Q: What does vdW-DF-cx give for Sn2GeSe6 [C2/m] (remark: doubtful: it includes the strain energy of another functional's geometry)?
A: The E_form is -0.3 eV/atom.

Q: What does AM05 give for Fe2CoPt2Ni3 intermetallic [C2/m] (remark: doubtful: it includes the strain energy of another functional's geometry)?
A: The E_form is -0.1 eV/atom.

Q: What does SevenNet-l3i5 (machine-learned potential) give for magnesium cadmium oxide (MgCd2O3) [Cm]?
A: The E_form is -1.5 eV/atom.

Task: estimate the GGA-PBEsol result for hafnium zirconium nitride (Hf5ZrN6) [P-6m2] (remark: doubtful: it includes the strain energy of another functional's geometry).
Answer: E_form -1.9 eV/atom

Task: estimate the GGA-PBEsol result for Fe2Co3Ni3 intermetallic [Pmmm] (remark: doubtful: it includes the strain energy of another functional's geometry).
Answer: E_form 0.0 eV/atom

Q: What does r2SCAN+rVV10 give for a nanosheet of ordered Hf0.75Zr0.25Se2 [P2/m] (layer count 1) (remark: doubtful: it includes the strain energy of another functional's geometry)?
A: The E_form is -1.5 eV/atom.

Task: estimate the GGA-PBEsol result for TaWMo [Fmm2].
Answer: E_form -0.1 eV/atom

Task: estimate the GGA-PBE result for tin sulfide (SnS2) [Fd-3m].
Answer: E_form -0.4 eV/atom
Experiment gives SnS2 (P-3m1) a formation enthalpy of -153.6 kJ/mol (298 K).

Task: estimate the GGA-PBEsol result for CrGe2Se2S [Immm].
Answer: E_form -0.2 eV/atom

Q: What does MACE-MPA-0 (machine-learned potential) give for a nanosheet of tantalum tungsten selenide (TaWSe4) [Pmmn] (layer count 1) (remark: doubtful: it includes the strain energy of another functional's geometry)?
A: The E_form is -0.7 eV/atom.

Task: estimate the GGA-PBE result for AgSe [F-43m] (remark: doubtful: it includes the strain energy of another functional's geometry).
Answer: E_form 0.1 eV/atom

Task: estimate the r²SCAN result for ordered Na0.5Li0.5Ba3N [P-6m2] (remark: doubtful: it includes the strain energy of another functional's geometry).
Answer: E_form -0.3 eV/atom

Q: What does GGA-PBE give for ordered Sn0.0625Ge0.0625Si0.875 [Cm] (remark: doubtful: it includes the strain energy of another functional's geometry)?
A: The E_form is 0.1 eV/atom.

Task: estimate the r²SCAN result for rock-salt SnSe [Fm-3m].
Answer: E_form -0.4 eV/atom
In experiments on SnSe (Pnma), the formation enthalpy is -94.1 kJ/mol, or -0.488 eV/atom (298 K).

Task: estimate the PET-OMAD-S (machine-learned potential) result for lutetium platinum bismuth antimonide (Lu2Pt2BiSb) [R3m].
Answer: E_form -1.1 eV/atom

Q: What does GGA-PBEsol give for Ga2AlBP4 [Cm]?
A: The E_form is -0.3 eV/atom.